DFT results

Formula, System, Theory, Remark, Result
amorphous InGaZnO4 generated with a cooling rate of 270 K/ps, "In atom (bonded to 5 O; 3.62 Å from the defect) at an O vacancy holding one H (charge -1; as H on metal; the missing O was bonded to 2 In, 1 Ga and 1 Zn; nearest metals In at 1.9 Å, Ga at 1.9 Å, Zn at 2.0 Å, In at 2.7 Å and Ga at 3.6 Å)", DFT-r2SCAN, "such values missed their lab check, which had only other elements; a learned potential made the glass; it may ionize in a larger cell; metals trap two of the electrons, and in HSE06 such forms are almost never as stable as charge +1; the sign means little, as η is near 1", quadrupole coupling C_Q of ¹¹⁵In 271 MHz; field-gradient asymmetry η 0.96
"HBr/α-cristobalite SiO2(101), single-silanol density 4.9 nm⁻²", "adsorbed without dissociation, 0.61/nm²", r2SCAN+rVV10, this method missed its lab check, adsorption energy (negative if bound) -0.40 eV